With optB86b-vdW on r2SCAN geometries, we obtain for Co dissolved in trigonal tungsten carbide (W2C) (#162) (element-rich limits at μi = μi(pure element) or where a vacancy formation energy reaches zero, other compounds neglected) (remark: the same calculation in r2SCAN missed its lab check; this route is in doubt) an equilibrium activation energy of diffusion by W vacancies, from its most stable site (W-rich) of 4.07 eV and an equilibrium activation energy of diffusion by W vacancies, from its most stable site (C-rich) of 3.99 eV.